Calculated properties

crystal & symmetry & functional & EPC constant λ \\
\hline
W3NiB3 & Cmcm & linear response in r2SCAN & 0.33 \\
Y$_{3}$Mg$_{5}$ & No. 65 & linear response in r2SCAN & 0.28 \\
CaMg$_{8}$ & No. 139 & linear response in r2SCAN & 0.28 \\
Ba$_{2}$CaGe$_{2}$N$_{2}$ & No. 11 & linear response in r2SCAN & 0.22 \\
La$_{3}$RuAg & No. 62 & linear response in r2SCAN & 0.791 \\
HoCoGe$_{3}$ & No. 107 & linear response in r2SCAN & 0.31 \\
Zr$_{4}$Ga$_{5}$ & No. 139 & linear response in r2SCAN & 0.44 \\
Ti2ZnN & P63/mmc & linear response in r2SCAN & 0.46 \\
Y4P3Se & I4/mmm & linear response in r2SCAN & 0.18 \\
HfZr7 & P-6m2 & linear response in r2SCAN & 0.50 \\
Zr$_{4}$CN$_{3}$ & No. 166 & linear response in r2SCAN & 0.67 \\
Pd$_5$HoAs & P4/mmm & linear response in r2SCAN & 0.20 \\